Computed values

Within r2SCAN, CoV₂S₄ (cobalt vanadium sulfide) [C2/m] is found to have a net magnetization of 0.14 Bohr magnetons per atom.

Within HSE06, Li3CeBi2Se6 [C2/m] is found to have a calculated energy band gap of 2.39 eV.

Hf4Ru3Rh [I4/mmm] was studied in r2SCAN, where its V/N equals 16.9 Å³/atom.

Within r2SCAN, NaCuZrTeSe₂ [Cmcm] is found to have an EFG Vzz (Na) of -0.22 ×10²¹ V/m², an EFG asymmetry (Na) of 0.94, a Na NQCC (absolute value) of 0.564 MHz, a highest nuclear quadrupole resonance frequency of sodium of 0.321 MHz, an EFG Vzz (Cu) of 0.77 ×10²¹ V/m² and an EFG asymmetry (Cu) of 0.97.

Within r2SCAN, Zr₆AuSb₂ (zirconium gold antimonide) [P6̄2m] is found to have a single-crystal elastic constant C11 of 211 GPa, a single-crystal elastic constant C12 of 89.4 GPa, a single-crystal elastic constant C13 of 83.9 GPa, a single-crystal elastic constant C33 of 169 GPa and a single-crystal elastic constant C44 of 72.1 GPa.

Within r2SCAN, intermetallic YAg₈In₃ [P3m1] is found to have a volume-normalized absorption cross section of a small nanosphere in water (400–700 nm) of 15 μm²/μm³ and a volume-normalized absorption cross section of a small nanosphere in water (700–1350 nm) of 2.3 μm²/μm³.

RbMnBr₂F [P4/mmm] was studied in r²SCAN+U+rVV10, where its rubidium 4p occupation number per atom equals 6.0, its occupied Rb 4p band centre relative to the VBM equals -9.10 eV, its manganese 3d occupation number per atom equals 5.2, its occupied Mn 3d band centre relative to the VBM equals -2.28 eV, its bromine 4p occupation number per atom equals 5.7 and its occupied Br 4p band centre relative to the VBM equals -1.36 eV.

CaTiRuO₆ (calcium titanium ruthenium oxide) [P3̄] was studied in r2SCAN, where its μ0M equals 0.21 T and its electron spin polarisation at εF equals 100 %.

K₂Ir(IO₃)₆ [R3̄] was studied in HSE06, where its calculated energy band gap equals 1.79 eV.

Ca₃(BO₃)P [P6₃/mmc] was studied in r2SCAN, where its NN B–O separation equals 1.37 Å, its NN Ca–O separation equals 2.34 Å and its NN Ca–P separation equals 2.97 Å.

C10H18CaCl2N2O4 [P21/c] was studied in r²SCAN with spin–orbit coupling, where its valence-band spin splitting Δv equals 0.00 meV, its linear spin-splitting coefficient for holes equals 0.00 eV Å, its energy separation of the spin-split conduction bands equals 0.00 meV and its coefficient α of the linear-in-k spin splitting in the conduction band equals 0.00 eV Å.

Within r2SCAN, YTa₃O₉ (yttrium tantalum oxide) [P1] is found to have a ⟨V_Bader⟩(Y) of 12.2 Å³, a ⟨V_Bader⟩(Ta) of 9.2 Å³ and a ⟨V_Bader⟩(O) of 14.7 Å³.

Within r²SCAN+U, CoIn₂NpO₈ (cobalt indium neptunium oxide) [C2/m] is found to have a formation energy from the elements of -1.89 eV per atom.

Within r2SCAN, RbLuP2S6 [P-1] is found to have an E(VB) − E(VB−1) of 0.10 eV.

Ba2AgAu3 [Fmmm] was studied in r2SCAN, where its real permittivity ε′ at 633 nm equals -4.0 and its absorptive part ε2 of the complex permittivity for 633 nm light equals 14.

intermetallic Pd₃Pt₃In₂ [Pmmm] was studied in r2SCAN, where its Drude plasma frequency equals 4.78 eV, its Fermi-surface rms average of vF equals 4.15 ×10⁵ m/s, its product of electrical resistivity ρ and carrier mean free path λ equals 10.5 ×10⁻¹⁶ Ω m², its smallest principal plasma frequency equals 4.27 eV, its max. plasma freq. equals 5.16 eV and its product of bulk resistivity and mean free path (ρ0λ) along the optimal axis equals 9.22 ×10⁻¹⁶ Ω m².

Within r2SCAN, FeNi9Ga2 [P4/mmm] is found to have a V/N of 11.0 Å³/atom.

intermetallic TiCrMn₂ [P4/mmm] was studied in r2SCAN, where its imaginary part of the interband dielectric function at 3 eV equals 15 and its imaginary part of the interband dielectric function at 5 eV equals 9.7.

Li6Ti2O7 [P-1] was studied in r2SCAN, where its titanium 3d occupation number per atom equals 2.0, its occupied Ti 3d band centre relative to the VBM equals -2.89 eV, its oxygen 2p occupation number per atom equals 5.1 and its occupied O 2p band centre relative to the VBM equals -1.90 eV.

Ag₂Cr₂TiS₆ (silver chromium titanium sulfide) [P3̄1m] was studied in r2SCAN, where its maximum sphere-projected spin moment equals 2.75 μ_B.

thorium monosilicide [Pnma] was studied in r2SCAN, where its ⟨V_Bader⟩(Th) equals 25.4 Å³ and its ⟨V_Bader⟩(Si) equals 23.3 Å³.

Within r2SCAN, Ir2FeGa [Fm-3m] is found to have an imaginary part of the interband dielectric function at 0.5 eV of 8.1, an imaginary part of the interband dielectric function at 0.75 eV of 13, an imaginary part of the interband dielectric function at 1 eV of 17, an imaginary part of the interband dielectric function at 1.25 eV of 17, an imaginary part of the interband dielectric function at 1.5 eV of 17 and an imaginary part of the interband dielectric function at 2 eV of 24.

Within r2SCAN, intermetallic Pd₂AgGa₂ [P4/mbm] is found to have a palladium 4d occupation number per atom of 9.3, a centre of gravity of the occupied Pd 4d states with respect to the Fermi energy of -3.59 eV, a silver 4d occupation number per atom of 9.8, a centre of gravity of the occupied Ag 4d states with respect to the Fermi energy of -4.97 eV, a gallium 4s occupation number per atom of 1.1 and a centre of gravity of the occupied Ga 4s states with respect to the Fermi energy of -7.46 eV.

Within HSE06, SrYAgTe₂S [Cmcm] is found to have a calculated min. direct gap of 2.04 eV, a calculated band gap including spin-orbit coupling of 1.39 eV and a calculated smallest direct gap including spin–orbit coupling (SOC) of 1.85 eV.